crystal	symmetry	functional	E_form [eV per atom]	experimental value
α-SrSiO3	-	r2SCAN+rVV10	-3.31	formation enthalpy -1633.9 kJ/mol (298 K)
Sr8Pa3IrF44	P1, No. 1	HSEsol	-3.16	-
SrCo2(AsO4)2	P-1, No. 2	r2SCAN+U	-1.84	-
Ag2CuAsSe4	I-42m, No. 121	r2SCAN+rVV10	-0.08	-
Ag4Hg3Sn2Se9	P1, No. 1	r2SCAN+rVV10	-0.25	-
Y3Cu9Al2	Immm, No. 71	r2SCAN	-0.28	-
Ti7Bi	I4/mmm, No. 139	r2SCAN+rVV10	-0.07	-
Ba9Ca17CrO27	Cm, No. 8	r2SCAN0	-2.91	-